Simulation summary

DFT-PBEsol run on hexagonal Zr5CuSn3 in No. 193, uniaxial strain ε = -1.5% along [0001] finished: cell volume per atom = 20.3 Å3/atom